Calculated properties

| Crystal | Case | Functional | Remark | Initial-state O 1s core-level shift (CLS) from the mean O binding energy in the defect-free film [eV] | ΔE<sub>B</sub>(O 1s, initial state) with respect to the same site in the defect-free cell [eV] |
|---|---|---|---|---|---|
| InGaZnO<sub>4</sub> (amorphous) | O atom (bonded to 1 In and 2 Ga; 2.99 Å from the defect) at an O vacancy holding one H (charge -1; as H on metal; the missing O was bonded to 2 Ga and 1 Zn; nearest metals Ga at 1.9 Å, Zn at 2.5 Å, Ga at 2.9 Å, Ga at 3.1 Å and In at 3.6 Å) | r2SCAN | not checked against measurements; a learned potential made the glass; metals trap two of the electrons, and in HSE06 such forms are almost never as stable as charge +1; includes a lasting rearrangement of the glass; without the cell's charged background, about 0.2 eV higher per unit of positive charge; with the core hole its sign may differ | 0.07 | 0.17 |